[transition-state theory on r2SCAN+rVV10] amorphous Si3N4 with 4.3 NH2 and 4.3 NH per nm², carrying the product of N-H* + Ru(EtCp)2 → N-Ru(EtCp)* + EtCpH, H2 adsorbed, 1.16 nm² cell (remark: not checked against measurements; one patch of a glass that a learned potential made; the precursor's own reaction is doubtful; the slab has a lower form): activation energy for molecular desorption from the Arrhenius equation at 250 °C = 0.02 eV, log10 of the frequency factor for molecular desorption in s⁻¹ at 250 °C = 12.9, log10 of the rate constant for non-dissociative desorption in s⁻¹ at 150 °C = 12.6, log10 of the rate constant for non-dissociative desorption in s⁻¹ at 250 °C = 12.6, log10 of the rate constant for non-dissociative desorption in s⁻¹ at 350 °C = 12.7, log10 of the rate constant for non-dissociative desorption in s⁻¹ at 450 °C = 12.7
[transition-state theory on rev-vdW-DF2//r2SCAN+rVV10] amorphous Al2O3 with 7.2 OH per nm², MoCl5 adsorbed, 1.11 nm² cell (remark: not checked against measurements; includes a rearrangement of the surface; one patch of a glass that a learned potential made; the reference surface relaxed to a lower form; the slab has a lower form): activation energy for molecular desorption from the Arrhenius equation at 250 °C = 1.56 eV, log10 of the rate constant for non-dissociative desorption in s⁻¹ at 150 °C = -0.9, log10 of the rate constant for non-dissociative desorption in s⁻¹ at 250 °C = 2.7, log10 of the rate constant for non-dissociative desorption in s⁻¹ at 350 °C = 5.1, log10 of the rate constant for non-dissociative desorption in s⁻¹ at 450 °C = 6.8
[transition-state theory on r2SCAN+rVV10] bare TiN(100), (2,4-dimethylpentadienyl)(ethylcyclopentadienyl)ruthenium adsorbed on a full inhibitor layer of aniline (bound by aniline → C6H6N* + ½ H2; 4.5 per nm²), less one molecule per cell,, 1.78 nm² cell (remark: not checked against measurements; its electronic state is in doubt; with estimated vibrations): activation energy for molecular desorption from the Arrhenius equation at 250 °C = 0.65 eV, log10 of the frequency factor for molecular desorption in s⁻¹ at 250 °C = 18.9, log10 of the rate constant for non-dissociative desorption in s⁻¹ at 150 °C = 11.2, log10 of the rate constant for non-dissociative desorption in s⁻¹ at 250 °C = 12.7
[transition-state theory on optB88-vdW//r2SCAN+rVV10] clean (110) facet of Mo, MoO2Cl2 adsorbed on a full inhibitor layer of pyrrole (bound by pyrrole → C4H4N* + ½ H2; 4.6 per nm²), 1.54 nm² cell (remark: not checked against measurements; the adsorbed precursor is ionized, so this holds only at about one per cell; with estimated vibrations): activation energy for molecular desorption from the Arrhenius equation at 400 °C = 0.73 eV, log10 of the rate constant for non-dissociative desorption in s⁻¹ at 250 °C = 9.4, log10 of the rate constant for non-dissociative desorption in s⁻¹ at 400 °C = 11.0, log10 of the rate constant for non-dissociative desorption in s⁻¹ at 550 °C = 12.0
[transition-state theory on HSE06-D3(BJ)//r2SCAN+rVV10] non-crystalline HfO2 with 6.7 surface OH groups per square nanometer, tricarbonyl(trimethylenemethane)ruthenium adsorbed on a full inhibitor layer of (dimethylamino)trimethylsilane (bound by SiMe3(NMe2) + H* → SiC3H9* + C2H7N; 2.5 per nm²), less one molecule per cell,, 1.19 nm² cell (remark: not checked against measurements; one patch of a glass that a learned potential made; with estimated vibrations): activation energy for molecular desorption from the Arrhenius equation at 250 °C = 0.80 eV, log10 of the rate constant for non-dissociative desorption in s⁻¹ at 150 °C = 8.0, log10 of the rate constant for non-dissociative desorption in s⁻¹ at 250 °C = 9.9, log10 of the rate constant for non-dissociative desorption in s⁻¹ at 350 °C = 11.1
[transition-state theory on r2SCAN+rVV10] bare Cu(111), HfCl4 adsorbed on a full inhibitor layer of acetylacetone (enol) (bound by Hacac → C5H7O2* + ½ H2; 2.7 per nm²), less one molecule per cell,, 1.48 nm² cell (remark: not checked against measurements; its electronic state is in doubt; the inhibitors move aside, over an unknown barrier; with estimated vibrations): activation energy for molecular desorption from the Arrhenius equation at 250 °C = 2.24 eV, log10 of the frequency factor for molecular desorption in s⁻¹ at 250 °C = 16.8, log10 of the rate constant for non-dissociative desorption in s⁻¹ at 150 °C = -9.8, log10 of the rate constant for non-dissociative desorption in s⁻¹ at 250 °C = -4.7, log10 of the rate constant for non-dissociative desorption in s⁻¹ at 350 °C = -1.3
[transition-state theory on optB88-vdW//r2SCAN+rVV10] clean (110) facet of W, bis(tert-butylimido)bis(dimethylamido)molybdenum adsorbed on a full inhibitor layer of trimethoxy(propyl)silane (bound by Si(nPr)(OMe)3 → SiC5H13O2* + CH2O* + ½ H2; 2.0 per nm²), 1.48 nm² cell (remark: not checked against measurements; with estimated vibrations): activation energy for molecular desorption from the Arrhenius equation at 250 °C = 1.06 eV, log10 of the rate constant for non-dissociative desorption in s⁻¹ at 150 °C = 7.1, log10 of the rate constant for non-dissociative desorption in s⁻¹ at 250 °C = 9.5, log10 of the rate constant for non-dissociative desorption in s⁻¹ at 350 °C = 11.2
[transition-state theory on rev-vdW-DF2//r2SCAN+rVV10] methylated amorphous SiO2 as a model for SiOCH, with 2.8 Si–CH3 nm⁻² and 1.4 OH nm⁻², trihydrido(trimethylamine)aluminium adsorbed, 1.45 nm² cell (remark: not checked against measurements; one patch of a glass that a learned potential made; the slab may have a lower form): activation energy for molecular desorption from the Arrhenius equation at 250 °C = 0.63 eV, log10 of the rate constant for non-dissociative desorption in s⁻¹ at 150 °C = 8.9, log10 of the rate constant for non-dissociative desorption in s⁻¹ at 250 °C = 10.4, log10 of the rate constant for non-dissociative desorption in s⁻¹ at 350 °C = 11.3, log10 of the rate constant for non-dissociative desorption in s⁻¹ at 450 °C = 12.0
[transition-state theory on rev-vdW-DF2//r2SCAN+rVV10] bare Ru(0001), 1,3-dimethylimidazol-2-ylidene adsorbed, 1.01 nm² cell (remark: this method missed its lab check on desorption): activation energy for molecular desorption from the Arrhenius equation at 250 °C = 2.74 eV, log10 of the rate constant for non-dissociative desorption in s⁻¹ at 150 °C = -13.1, log10 of the rate constant for non-dissociative desorption in s⁻¹ at 250 °C = -6.8, log10 of the rate constant for non-dissociative desorption in s⁻¹ at 350 °C = -2.6, log10 of the rate constant for non-dissociative desorption in s⁻¹ at 450 °C = 0.4
[transition-state theory on rev-vdW-DF2//r2SCAN+rVV10] non-crystalline Ta2O5 with 4.7 surface OH groups per square nanometer, HfCl4 adsorbed on a full inhibitor layer of acetylacetone (enol) (bound by Hacac + OH* → C5H7O2* + H2O; 3.1 per nm²), less one molecule per cell,, 1.27 nm² cell (remark: not checked against measurements; one patch of a glass that a learned potential made; the slab has a lower form; with estimated vibrations): activation energy for molecular desorption from the Arrhenius equation at 250 °C = 2.25 eV, log10 of the rate constant for non-dissociative desorption in s⁻¹ at 150 °C = -9.3, log10 of the rate constant for non-dissociative desorption in s⁻¹ at 250 °C = -4.2, log10 of the rate constant for non-dissociative desorption in s⁻¹ at 350 °C = -0.7
[transition-state theory on r2SCAN+rVV10] non-crystalline TiO2 with 4.1 surface OH groups per square nanometer, MoF6 adsorbed, 1.46 nm² cell (remark: not checked against measurements; one patch of a glass that a learned potential made): activation energy for molecular desorption from the Arrhenius equation at 250 °C = 0.93 eV, log10 of the frequency factor for molecular desorption in s⁻¹ at 250 °C = 18.2, log10 of the rate constant for non-dissociative desorption in s⁻¹ at 150 °C = 7.1, log10 of the rate constant for non-dissociative desorption in s⁻¹ at 250 °C = 9.2, log10 of the rate constant for non-dissociative desorption in s⁻¹ at 350 °C = 10.7, log10 of the rate constant for non-dissociative desorption in s⁻¹ at 450 °C = 11.7
[transition-state theory on optB88-vdW//r2SCAN+rVV10] model native oxide of Mo: a-MoO3, 4.1 OH nm⁻², HfCl4 adsorbed on a full inhibitor layer of butanethiol (bound by BuSH + OH* → C4H9S* + H2O; 4.1 per nm²), less one molecule per cell,, 1.46 nm² cell (remark: not checked against measurements; one patch of a glass that a learned potential made; with estimated vibrations): activation energy for molecular desorption from the Arrhenius equation at 250 °C = 1.34 eV, log10 of the rate constant for non-dissociative desorption in s⁻¹ at 150 °C = 1.8, log10 of the rate constant for non-dissociative desorption in s⁻¹ at 250 °C = 4.9, log10 of the rate constant for non-dissociative desorption in s⁻¹ at 350 °C = 6.9